Computed values

Yb2CuWO6 (C2/m) | DFT-HSE06 | calculated energy gap 0.1 eV
FeCo2Ga4 (I4/mmm) | DFT-r2SCAN | real part of the dielectric function at 633 nm -1.8
Sc3In3ZrSe8 (R-3m), antisite zirconium on the scandium sublattice | DFT-HSE06 (remark: further charges may be stable) | transition level ε(0/+1) measured from the VBM 0.06 eV | transition level ε(0/+1) measured down from the CBM 0.24 eV
CaFe3Ge2 (P6_3/mmc) | r²SCAN + spin-orbit coupling | E_MCA 0.17 meV per magnetic atom
La6FeGa2 (P-62m) | r²SCAN + spin-orbit coupling | magnetocrystalline anisotropy constant -0.064 MJ/m³ | E_MCA -0.11 meV per magnetic atom
α-quartz SiO2, aluminum–carbon defect pair (Al_Si–C_O) | PBE0 (remark: Al_Si–C_O(+3) may not be converged) | pair binding energy for Al_Si[+1] + C_O[+2] ⇌ (Al_Si–C_O)[+3] (positive if bound) 5.60 eV
PtZn4 (I4/m) | DFT-r2SCAN | principal component of the electric field gradient at the platinum site 6.29 ×10²¹ V/m² | Pt quadrupolar asymmetry parameter ηQ 0.00
PbTeO3 (P4_1) | DFT-r2SCAN | square root of the per-axis mean-square displacement (MSD) of Pb at 298 K 0.111 angstrom | square root of the per-axis mean-square displacement (MSD) of Te at 298 K 0.093 angstrom | square root of the per-axis mean-square displacement (MSD) of O at 298 K 0.127 angstrom
La2IrPt3Al4 (P-4m2) | DFT-r2SCAN | magnitude of e²qQ/h at the Ir site 156 MHz | highest-frequency Ir NQR line 78.1 MHz
FeMo2O8(O2) (P-1) | r²SCAN+rVV10 | principal component of the electric field gradient at the iron site -5.61 ×10²¹ V/m² | Fe quadrupolar asymmetry parameter ηQ 0.51
Fe6CN (R-3) | r²SCAN + spin-orbit coupling | orbital magnetic moment of iron with spins along c 0.052 Bohr magnetons | orbital magnetic moment of carbon with spins along c -0.002 Bohr magnetons | Fe orbital moment for magnetization along the a axis 0.052 Bohr magnetons | C orbital moment for magnetization along the a axis -0.002 Bohr magnetons
Ge2SeS (Pmc2_1), interstitial hydrogen | DFT-HSE06 | transition level ε(−1/+1) measured from the VBM 0.84 eV | transition level ε(−1/+1) measured down from the CBM 0.71 eV
Ca(N3)2 (Fddd), 300 K | DFT-r2SCAN | phonon thermal conductivity 3.1 W/m-K | isotopically pure κph 3.2 W/m-K | κ_lat (grain size 100 nm) 2.8 W/m-K | phonon thermal diffusivity 1.5 mm²/s | mode-heat-capacity-weighted average anharmonic linewidth as a percentage of frequency 2.6
Cu2Au2Sb (P4/mbm), gold-197 Mössbauer spectra | DFT-r2SCAN | ΔEQ(Au) 1.18 mm/s | principal component of the electric field gradient at the gold site 10.3 ×10²¹ V/m² | Au quadrupolar asymmetry parameter ηQ 0.74
Pd3PtAu2 (P4/mmm), gold-197 Mössbauer spectra | DFT-r2SCAN | ΔEQ(Au) 0.05 mm/s | principal component of the electric field gradient at the gold site 0.44 ×10²¹ V/m² | Au quadrupolar asymmetry parameter ηQ 0.00
Rb2AuBr5 (I4mm) | r²SCAN+rVV10 | magnitude of e²qQ/h at the Au site 40.2 MHz | highest-frequency Au NQR line 20.1 MHz
Zn2SnS4 (I-42m) | DFT-r2SCAN | effective mass of the hole polaron 1.2 m₀
V6Mo5Fe (Immm) | r²SCAN + spin-orbit coupling | orbital magnetic moment of iron with spins along c 0.052 Bohr magnetons | orbital magnetic moment of iron with spins along the b axis 0.053 Bohr magnetons
LaNiO3 (I4/mcm) | DFT-r2SCAN | mean local plus induced spin moment per Ni atom 1 Bohr magnetons
Zr4AuC2 (Cmcm), gold-197 Mössbauer spectra | DFT-r2SCAN | ΔEQ(Au) 3.33 mm/s | principal component of the electric field gradient at the gold site 28.0 ×10²¹ V/m² | Au quadrupolar asymmetry parameter ηQ 0.87
Pd7Pt2 (P-31m) | r²SCAN + spin-orbit coupling | orbital magnetic moment of platinum with spins along c 0.165 Bohr magnetons | Pt orbital magnetic moment (spin quantization axis along [1 −1 0]) 0.187 Bohr magnetons
MnPd14Ag (P4/mmm) | r²SCAN + spin-orbit coupling | orbital magnetic moment of manganese with spins along c 0.014 Bohr magnetons | orbital magnetic moment of silver with spins along c 0.001 Bohr magnetons | Mn orbital moment for magnetization along the a axis 0.016 Bohr magnetons | Ag orbital moment for magnetization along the a axis 0.002 Bohr magnetons
K3NaOs2O9 (P6_3/mmc) | DFT-r2SCAN | magnitude of e²qQ/h at the Os site 251 MHz | highest-frequency Os NQR line 144 MHz
Hf3TiO8 (I-42m) | DFT-r2SCAN | effective mass of the hole polaron 5.0 m₀